harmonic transition-state theory on RPBE//rev-vdW-DF2 predicts that the reaction Ni(tmeda)(CH3)Cl* + H* → Ni(tmeda)Cl* + CH4* on Al-terminated NiAl(100) (tmeda: tetramethylethylenediamine) (remark: a bond is so stretched that an adsorbate may be little more than its pieces) has a log10(kf/s⁻¹) at 200 °C, per site at unit coverages of -4.8, a log10(kf/s⁻¹) at 300 °C, per site at unit coverages of -2.0 and a log10(kf/s⁻¹) at 400 °C, per site at unit coverages of 0.0.